DFT results

Crystal & Space group & Theory & ρλ product along the least favorable axis [×10⁻¹⁶ Ω m²] \\
\hline
tetragonal PdAuAl₄ & P4/mmm, #123 & r²SCAN & 10.9 \\
monoclinic La₄CSe₃ & P2/c, #13 & r²SCAN+rVV10 & 42.1 \\